DFT results

Q: What does LAK on r2SCAN geometries give for a Zn atom (bonded to 4 O; 3.78 Å from the defect) at interstitial H (charge -1; as H on metal; nearest metals Zn at 1.7 Å, Zn at 1.7 Å, In at 2.6 Å, Ga at 3.3 Å and Zn at 3.3 Å) in amorphous InGaZnO4 (remark: such values missed their lab check; a learned potential made the glass; usually not the lowest form at this charge)?
A: The quadrupole coupling C_Q of ⁶⁷Zn is -28.3 MHz.